Relaxed structures from a DFT study of B on Si's site in HfSiO4 (I41/amd)

They can include metastable forms and reference structures, such as a clean host or a free molecule. Learned potentials proposed many of the starting structures, and made any amorphous part.

A periodic cell (BHf30O120Si29, net moment 1 μB), relaxed in HSE06:
180
Lattice="9.8718 3.2906 8.9562 3.2906 -9.8718 -8.9562 -3.2906 9.8718 -8.9562" pbc="T T T"
O 0.004 0.432 -16.752
Si 0.003 1.644 -15.676
O 1.235 -1.649 -15.255
O 1.212 1.648 -14.597
Hf 3.291 1.652 -14.183
O 3.279 -0.428 -13.757
O -0.009 3.722 -13.106
Si 3.295 -1.646 -12.692
Hf 0.003 1.643 -12.689
O 2.076 -4.94 -12.273
O 4.506 1.638 -12.283
O 2.081 1.652 -12.273
O 4.524 -1.676 -11.64
O 2.092 -1.647 -11.605
Si 3.287 -4.936 -11.196
Si 3.298 1.645 -11.2
Hf -0.001 4.933 -11.194
O 0.002 0.432 -10.782
O 6.586 0.434 -10.808
O -0.004 2.855 -10.782
O 6.587 2.852 -10.79
O 3.289 -6.149 -10.122
O 3.281 -3.724 -10.121
O 3.301 0.428 -10.128
O 3.297 2.854 -10.119
Hf 3.287 -8.23 -9.703
Hf 3.294 -1.65 -9.7
Si 0 1.643 -9.703
Si 6.59 1.646 -9.715
Hf 3.29 4.944 -9.702
O 1.214 -1.649 -9.285
O 5.373 -1.637 -9.306
O -1.211 4.94 -9.281
O 1.212 4.929 -9.285
O 5.366 4.928 -9.288
O 5.362 -4.907 -8.652
O 1.214 1.645 -8.627
O 5.378 1.636 -8.636
O 7.801 1.635 -8.635
O -1.198 8.222 -8.616
Hf 3.271 -4.936 -8.211
Si 6.582 -1.641 -8.224
Hf 3.296 1.645 -8.217
Si 0.003 4.939 -8.206
Si 6.577 4.937 -8.21
O 3.291 -7.017 -7.798
O 3.291 -2.855 -7.797
O 3.294 -0.435 -7.797
O 3.291 3.722 -7.789
O 3.289 6.146 -7.775
O 6.579 -2.851 -7.143
O 6.585 -0.434 -7.139
O -0.002 3.725 -7.13
O 6.584 3.721 -7.135
O 0.021 6.147 -7.123
O 6.559 6.144 -7.126
Hf 6.571 -4.927 -6.732
Si 3.292 -1.646 -6.717
Hf -0.004 1.643 -6.718
Hf 6.594 1.639 -6.724
Si 3.289 4.933 -6.71
Hf 0.06 8.235 -6.682
O 2.057 -4.936 -6.302
O 4.488 -4.935 -6.311
O 2.081 1.636 -6.302
O 4.508 1.636 -6.304
O 8.676 1.641 -6.303
O 2.152 8.295 -6.206
O 4.431 8.293 -6.206
O 2.082 -1.645 -5.639
O 4.504 -1.648 -5.638
O 8.658 -1.648 -5.636
O 2.082 4.915 -5.624
O 4.497 4.915 -5.626
O 8.662 4.932 -5.644
B 3.291 8.397 -5.316
Si 3.274 -4.938 -5.23
Hf 6.58 -1.647 -5.221
Si 3.295 1.62 -5.231
Si 9.892 1.64 -5.226
Hf -0.011 4.932 -5.227
Hf 6.589 4.93 -5.231
O 6.574 -6.145 -4.817
O 6.574 -3.725 -4.817
O 0.001 0.433 -4.81
O 6.587 0.432 -4.813
O 0.003 2.856 -4.807
O 6.583 2.854 -4.811
O 0.007 7.013 -4.809
O 6.576 7.011 -4.811
O 3.291 7.087 -4.345
O 3.292 9.38 -4.241
O 3.284 -3.729 -4.145
O 9.866 -3.733 -4.147
O 3.294 0.42 -4.142
O 9.883 0.429 -4.143
O 3.293 2.832 -4.146
O 9.881 2.853 -4.147
Si 6.576 -4.936 -3.737
Hf 3.298 -1.656 -3.723
Hf 9.862 -1.653 -3.722
Si 0.001 1.642 -3.731
Si 6.585 1.642 -3.734
Hf 3.288 4.861 -3.748
Si 6.579 8.224 -3.736
O 1.219 -1.643 -3.311
O 5.373 -1.65 -3.309
O 7.788 -1.649 -3.309
O 1.213 4.945 -3.319
O 5.361 4.946 -3.323
O 7.788 4.934 -3.324
O 5.365 -4.938 -2.657
O 7.787 -4.938 -2.659
O 1.215 1.642 -2.655
O 5.369 1.644 -2.659
O 7.796 1.644 -2.657
O 5.35 8.195 -2.684
O 7.782 8.225 -2.649
Hf 3.292 8.271 -2.287
Hf 9.867 -4.949 -2.246
Si 6.58 -1.649 -2.219
Hf 3.293 1.627 -2.227
Hf 9.875 1.64 -2.238
Si 6.578 4.937 -2.245
O 3.286 6.158 -1.901
O 3.31 -2.861 -1.809
O 9.853 -2.862 -1.813
O 3.312 -0.442 -1.807
O 9.854 -0.44 -1.811
O 3.285 3.73 -1.836
O 6.58 -0.432 -1.152
O 6.575 3.725 -1.171
O 6.584 6.149 -1.169
O 6.58 10.297 -1.168
O 6.58 -2.863 -1.148
Si 3.281 4.968 -0.779
Si 3.31 -1.653 -0.724
Si 9.853 -1.652 -0.729
Hf 6.584 1.637 -0.749
Hf 6.58 8.223 -0.743
O 11.081 -4.934 -0.329
O 2.08 1.639 -0.333
O 4.5 1.65 -0.334
O 8.664 1.65 -0.332
O 4.501 8.234 -0.35
O 11.069 -1.649 0.338
O 8.66 4.936 0.329
O 4.493 4.966 0.302
O 4.516 -1.648 0.372
O 8.647 -1.649 0.369
Si 3.291 1.648 0.747
Si 9.873 1.644 0.748
Hf 6.575 4.938 0.737
Hf 6.602 11.514 0.749
Hf 6.582 -1.638 0.838
O 6.583 0.454 1.151
O 6.579 2.869 1.154
O 6.575 7.016 1.158
O 6.581 9.435 1.162
O 3.298 0.441 1.83
O 9.866 0.435 1.829
O 3.284 2.868 1.812
O 9.877 2.858 1.822
Si 6.582 1.658 2.231
Si 6.577 8.224 2.24
Hf 9.813 -1.64 2.272
O 5.363 4.936 2.643
O 7.788 4.937 2.651
O 5.368 1.659 3.304
O 7.796 1.659 3.306
O 7.79 8.221 3.316
Hf 9.876 1.646 3.731
Si 6.573 4.926 3.728
O 9.886 -0.43 4.155
O 6.576 3.71 4.8
Hf 6.584 1.598 5.181
O 8.664 1.635 5.632
O 8.661 4.933 6.302
Si 9.873 1.641 6.714
O 9.874 2.852 7.793

A periodic cell (BHf30O120Si29, charge -1), relaxed in HSE06:
180
Lattice="9.8718 3.2906 8.9562 3.2906 -9.8718 -8.9562 -3.2906 9.8718 -8.9562" pbc="T T T"
O -0.007 0.439 -16.75
Si -0.022 1.654 -15.672
O 1.211 -1.64 -15.257
O 1.194 1.652 -14.594
Hf 3.278 1.658 -14.168
O 3.283 -0.422 -13.758
O -0.005 3.73 -13.11
Si 3.291 -1.639 -12.687
Hf -0.029 1.651 -12.694
O 2.096 -4.926 -12.278
O 2.068 1.671 -12.26
O 4.491 1.672 -12.257
O 2.078 -1.642 -11.611
O 4.502 -1.629 -11.608
Si 3.315 -4.921 -11.215
Si 3.278 1.671 -11.175
Hf 0.014 4.938 -11.196
O -0.002 0.435 -10.779
O 6.574 0.435 -10.775
O -0.015 2.858 -10.782
O 6.586 2.857 -10.777
O 3.315 -6.135 -10.133
O 3.315 -3.711 -10.13
O 3.282 0.453 -10.112
O 3.284 2.877 -10.078
Hf 3.29 -8.217 -9.708
Hf 3.295 -1.614 -9.696
Si -0.004 1.648 -9.703
Si 6.576 1.646 -9.698
Hf 3.29 4.938 -9.56
O 1.212 -1.64 -9.287
O 5.373 -1.638 -9.28
O -1.221 4.937 -9.288
O 1.193 4.939 -9.291
O 5.388 4.937 -9.291
O 5.375 -4.93 -8.631
O 7.793 1.641 -8.625
O 1.203 1.66 -8.619
O 5.369 1.658 -8.615
O -1.212 8.235 -8.625
Hf 3.301 -4.921 -8.222
Si 6.586 -1.643 -8.206
Hf 3.287 1.737 -8.167
Si -0.007 4.94 -8.212
Si 6.588 4.936 -8.212
O 3.285 -7.006 -7.799
O 3.295 -2.838 -7.796
O 3.294 -0.406 -7.79
O 3.29 3.797 -7.696
O 3.291 6.078 -7.696
O 6.588 -2.855 -7.127
O 6.59 -0.434 -7.127
O -0.01 3.723 -7.143
O 6.59 3.72 -7.141
O -0.009 6.155 -7.141
O 6.591 6.152 -7.143
Hf 6.581 -4.934 -6.717
Si 3.297 -1.621 -6.718
Hf -0.004 1.649 -6.72
Hf 6.579 1.644 -6.714
B 3.29 4.938 -6.717
Hf 0.002 8.232 -6.714
O 2.081 -4.925 -6.307
O 4.502 -4.927 -6.306
O 2.073 1.638 -6.293
O 4.505 1.637 -6.291
O 8.661 1.644 -6.301
O 2.076 8.239 -6.291
O 4.508 8.238 -6.293
O 2.15 4.938 -5.738
O 4.431 4.937 -5.738
O 2.083 -1.637 -5.64
O 4.509 -1.638 -5.635
O 8.677 -1.648 -5.638
O 8.634 4.941 -5.644
Hf 0.09 4.941 -5.267
Hf 6.491 4.934 -5.267
Si 3.29 -4.929 -5.228
Hf 6.594 -1.654 -5.212
Si 3.289 1.64 -5.222
Si 9.872 1.647 -5.224
Si 3.292 8.235 -5.222
O 6.577 -6.14 -4.803
O 6.585 -3.728 -4.803
O -0.006 0.436 -4.809
O 6.589 0.426 -4.802
O 0.011 2.859 -4.819
O 6.568 2.85 -4.815
O 0.013 7.025 -4.815
O 6.57 7.016 -4.818
O 9.877 -3.726 -4.154
O 3.29 -3.718 -4.15
O 3.291 0.427 -4.146
O 9.875 0.436 -4.147
O 3.29 2.841 -4.143
O 9.869 2.859 -4.147
O 3.291 7.035 -4.143
O 3.29 9.449 -4.146
Hf 3.29 4.938 -3.874
Si 6.581 -4.934 -3.707
Hf 3.298 -1.643 -3.726
Hf 9.901 -1.648 -3.738
Si 6.58 1.643 -3.73
Si -0.001 1.652 -3.736
Si 6.582 8.224 -3.736
O 1.229 4.944 -3.356
O 5.352 4.931 -3.356
O 5.38 -1.668 -3.301
O 7.804 -1.668 -3.304
O 1.212 -1.642 -3.316
O 7.776 4.93 -3.322
O 1.21 1.643 -2.657
O 5.37 1.633 -2.652
O 7.794 1.645 -2.655
O 5.371 8.233 -2.657
O 7.793 8.221 -2.659
O 5.36 -4.933 -2.649
O 7.802 -4.935 -2.649
Si 6.557 4.925 -2.259
Hf 9.858 -4.934 -2.239
Si 6.594 -1.668 -2.219
Hf 9.872 1.647 -2.239
Hf 3.291 1.661 -2.238
Hf 3.29 8.215 -2.238
O 3.286 -2.854 -1.82
O 9.886 -2.854 -1.826
O 3.297 -0.431 -1.819
O 9.873 -0.431 -1.822
O 3.289 3.717 -1.829
O 3.292 6.159 -1.829
O 6.589 -0.449 -1.156
O 6.557 3.715 -1.174
O 6.556 6.139 -1.177
O 6.582 10.307 -1.161
O 6.588 -2.873 -1.122
Si 3.29 4.938 -0.771
Hf 6.582 8.221 -0.751
Si 3.295 -1.642 -0.742
Si 9.876 -1.644 -0.747
Hf 6.577 1.618 -0.739
O 11.092 -4.933 -0.332
O 2.075 1.646 -0.328
O 4.499 1.642 -0.324
O 8.66 1.644 -0.331
O 4.506 8.229 -0.328
O 4.502 -1.654 0.341
O 8.668 -1.657 0.337
O 11.093 -1.636 0.324
O 4.496 4.934 0.325
O 8.651 4.93 0.324
Si 9.872 1.647 0.746
Hf 6.57 4.925 0.735
Hf 6.581 11.519 0.747
Hf 6.584 -1.733 0.789
Si 3.285 1.647 0.75
O 6.578 0.41 1.166
O 6.576 2.842 1.16
O 6.586 7.01 1.158
O 6.588 9.436 1.162
O 3.282 0.438 1.829
O 9.875 0.436 1.824
O 3.284 2.859 1.829
O 9.869 2.858 1.824
Hf 9.875 -1.645 2.237
Si 6.575 1.625 2.238
Si 6.603 8.222 2.241
O 5.37 4.931 2.65
O 7.791 4.929 2.649
O 5.363 1.642 3.321
O 7.789 1.641 3.316
O 7.819 8.225 3.312
Hf 9.872 1.647 3.731
Si 6.581 4.933 3.728
O 9.878 -0.432 4.147
O 6.582 3.722 4.806
Hf 6.574 1.647 5.23
O 8.66 1.646 5.64
O 8.66 4.945 6.298
Si 9.872 1.647 6.717
O 9.871 2.859 7.795
